Simulation summary

zinc-blende CdTe (F-43m), +2.4% biaxial strain in the (001) plane; WC; calculated electronic band gap: 0.5 eV [measured: unstrained CdTe (F-43m): band gap = 1.47 eV (direct)]